Calculated properties

Calculations on the reaction CH3CH(CH3)OH* → CH3C(CH3)OH* + H* on Ru(0001) precovered with 9.8 CO per nm² (1.02 nm² cell) with r2SCAN+rVV10//rev-vdW-DF2 (remark: the same calculation in rev-vdW-DF2 missed its lab check on clean surfaces' barriers; the barrier may be too high, as the path starts above the reactants' lowest state; the barrier may be too low, as DFT didn't follow the whole path) yield an activation barrier relative to the adsorbed reactant of 1.12 eV.
Calculations on loss of one H from BH2OC(CH3)(CHC(CH3)(O))* to form BHOC(CH3)(CHC(CH3)(O))* and H* on iridium (111) with rev-vdW-DF2 (remark: this method missed its lab check; a lower, chelated state may have been missed; the barrier may be far too high, as the path may not begin at the reactant's lowest pose; an earlier saddle may be higher) yield an activation barrier relative to the adsorbed reactant of 0.33 eV.
With rev-vdW-DF2, we obtain for the reaction (CH3)2NNH2* → N(CH3)2* + NH2* on Mo(110) precovered with 4.5 N(CH3)2 per nm² (cell cross-section 1.12 nm^2) (remark: this method missed its lab check on clean surfaces' barriers; the layer rearranges into a higher form than its reference, and a lower one may exist; only an estimate, as no saddle converged) an activation barrier relative to the adsorbed reactant of 0.58 eV and a change in transition-state energy from the clean surface, with both energies relative to the gas of 1.57 eV.